Simulation summary

r2SCAN meta-GGA predicts that YAl3B2N6 (P3m1) (at 10 GPa) has a hole mass (harmonic mean over directions) of 0.771 m_e.
PET-OMat-S (machine-learned potential) gives SrY2S3 (Immm) a lowest optical phonon at the zone centre (negative if imaginary) of 95.35 cm⁻¹.